First-principles data

rhombohedral Pb₂CGe (space group R3m) was studied in SevenNet-l3i5 (machine-learned potential), where its volume equals 26 Å³ per atom.